Within DFT (PBEsol), ZnMg₃SeS₃ [Pmm2, orthorhombic] is found to have a mean electronic dielectric constant ε∞ of 4.766 and a polarization-averaged long-wavelength refractive index of 2.183.
CaMg₇O₈ [P3m1, trigonal] was studied in r2SCAN+D3(BJ) (remark: without LO-TO splitting), where its top zone-centre optical mode equals 604 cm^-1.
delafossite AgAlO₂ [R3̄m, rhombohedral] ((101̄0) in-plane biaxial strain of +0.8%) was studied in DFT (PBEsol), where its static k value equals 11.
TaW₂ReP₄ [C2, monoclinic] was studied in revTPSS, where its density of electronic states g(E) within roughly 0.2 eV on either side of the Fermi level equals 0.422 states/eV per atom.
Fr₂RbH₃ [I4/mmm, tetragonal] ((100) in-plane biaxial strain of -2%) was studied in DFT (r2SCAN), where its E_strained − E_unstrained equals 1.822 meV per atom and its average in-plane stress (tensile positive) equals -0.464 GPa.
BaCdPb [P63/mmc] was studied in PET-OMAD-S (machine-learned potential) (remark: doubtful: it relaxed to a cell whose proportions differ from the given one's by over 8%), where its GH equals 17.25 GPa, its E_Hill equals 42.36 GPa, its elastic stiffness c11 equals 70.62 GPa, its elastic stiffness c12 equals 18.99 GPa, its elastic stiffness c13 equals 20.14 GPa and its elastic stiffness c33 equals 20.68 GPa.
Within DFT (PBEsol), Fe3Pb [P63/mmc] is found to have a density of electronic states g(E) within roughly 0.2 eV on either side of the Fermi level of 0.586 states/eV per atom, a spin polarization near the Fermi level of 17.67 % and a highest spin magnetic moment among all atomic sites of 2.400 μ_B.
In₃GaSe₄ [R3m, rhombohedral] ((0001)-plane biaxial strain: +3%, cell clamped out of plane) was studied in HISS, where its theoretical minimum vertical band gap equals 0.964 eV.
Within HSE12, TlNaTeBr4Cl2 [C2] is found to have an average electron effective mass of 0.88 m0.
BaTiP2S8 [P-3] (+4.5% biaxial strain in the (0001) plane, other dimensions held) was studied in hybrid DFT (HSE06), where its theoretical electronic band gap equals 1.5 eV.
Within r2SCAN0, Ga₄PAs₂Sb [P4̄2m, tetragonal] (with the lattice vectors of Al₄PAs₂Sb) is found to have a theoretical minimum vertical band gap of 1.701 eV.
Within DFT (PBEsol), Ti₂NbMg [P4/mmm, tetragonal] is found to have a bulk modulus B of 84 GPa.